Task: estimate the optB88-vdW//r2SCAN+rVV10 result for H2 adsorbed on model SiOCH surface (methylated a-SiO$_{2}$, 2.8 Si-CH$_{3}$ and 1.4 OH per nm²) bearing O-MoO$_{2}$Br* formed from O-H* and MoO$_{2}$Br$_{2}$ with release of HBr (lateral cell area: 1.45 nm²) (remark: not checked against measurements; one patch of a glass that a learned potential made; the slab may have a lower form).
Answer: molecular adsorption energy (negative if bound) -0.09 eV

Q: What does r2SCAN+rVV10 give for the reaction O-H* + O-Hf(NEtMe)3* → (O)2Hf(NEtMe)2* + HNEtMe (later ligand exchange; following O-H* + Hf(NEtMe)4 → O-Hf(NEtMe)3* + HNEtMe; the grafted Hf is bonded to one O and two OH of the surface) on α-phase Al$_{2}$O$_{3}$(0001) surface after hydroxylation, with an areal density of bridging OH of 15.3 nm⁻² (1.37 nm² slab cell)?
A: The Bader charge of the reacting Hf atom at the transition state is 2.59 e and the Bader charge of the reacting N atom at the transition state is -1.22 e.

Task: estimate the scalar-relativistic LDA result for an isolated system of one neutral argon atom and one neutral niobium atom (ΔE = E$_{pair}$ − ΣE_atom, lowest electronic state identified) (remark: not checked against measurements).
Answer: interaction energy (1.2 Å apart) 54.97 eV, interaction energy (1.3 Å apart) 36.72 eV, interaction energy (1.4 Å apart) 24.66 eV, interaction energy (1.5 Å apart) 16.52 eV, interaction energy (1.6 Å apart) 10.99 eV and interaction energy (1.8 Å apart) 4.420 eV

Q: What does PBE0-D3(BJ)//ωB97X-D3(BJ) give for the gas-phase protolysis MoH2Cp2 + HCl → MoH2CpCl + CpH (remark: the same calculation in ωB97M-V missed its lab check on activation energies; the saddle lies below the separated products)?
A: The activation enthalpy at 298 K (from separated reactants, singlet path) is 105.9 kJ/mol.

Q: What does transition-state theory on rev-vdW-DF2//r2SCAN+rVV10 give for the reaction N-H* + Hf(NMe2)4 → N-Hf(NMe2)3* + HNMe2 (first ligand exchange) on (10$\bar{1}$0) surface of β-Si$_{3}$N$_{4}$ covered by 4.5 NH$_{2}$ and 4.5 NH per nm² (1.32 nm² slab cell) (remark: r2SCAN+rVV10 missed its lab check on barriers)?
A: The log10 of the rate constant of crossing the barrier in s⁻¹ (from the adsorbed state, 100 °C) is 10.2, the log10 of the rate constant of crossing the barrier in s⁻¹ (from the adsorbed state, 200 °C) is 10.7, the log10 of the rate constant of crossing the barrier in s⁻¹ (from the adsorbed state, 300 °C) is 11.1 and the log10 of the rate constant of crossing the barrier in s⁻¹ (from the adsorbed state, 400 °C) is 11.3.

Task: estimate the DFT (r2SCAN) result for an O atom (bonded to 2 Ga and 1 Zn; 2.41 Å from the defect) at interstitial H (charge +1; as a hydroxyl; nearest metals Ga at 2.6 Å, Zn at 2.7 Å, In at 2.7 Å, In at 3.0 Å and In at 3.0 Å) in amorphous InGaZnO4 (cooled at 270 K/ps) (remark: not checked against measurements; a learned potential made the glass; includes a lasting rearrangement of the glass; without the cell's charged background, about 0.2 eV higher per unit of positive charge; with the core hole its sign may differ).
Answer: initial-state O 1s binding-energy shift (relative to its element's mean in the defect-free film) -0.10 eV and initial-state O 1s binding-energy shift (relative to the same atom without the defect) -0.16 eV

Q: What does LAK on r2SCAN geometries give for an O atom (bonded to 4 In; 3.37 Å from the defect) at an O vacancy holding one H (charge -1; as H on metal; the missing O was bonded to 1 In, 1 Ga and 1 Zn; nearest metals In at 1.7 Å, In at 2.0 Å, In at 2.3 Å, Zn at 2.3 Å and Zn at 3.7 Å) in a-InGaZnO (In:Ga:Zn = 5:1:6) (remark: such values missed their lab check; a learned potential made the glass; the structure isn't a minimum in HSE06; metals trap two of the electrons, and in HSE06 such forms are almost never as stable as charge +1)?
A: The quadrupole coupling C_Q of ¹⁷O is 1.94 MHz.

Q: What does LC-ωPBE-D3(BJ)/SMD//B3LYP-D4 give for the cleavage of the Si–O bond by H$_{2}$SO$_{4}$ in water for the Si(OSiH$_{3}$)(OH)$_{2}$-OSiH$_{3}$ cluster model of SiO$_{2}$ (3 more waters included explicitly, 1 mol dm⁻³ etchant with its components already associated, proceeds associatively) (remark: this method missed its lab check)?
A: The Gibbs energy barrier at 25 °C (largest rise from the reactants or any minimum reached first) is 72.1 kJ/mol and the log10 of the Eyring rate per bond in s⁻¹ (25 °C, 1 mol/L of preassociated etchant) is 0.2.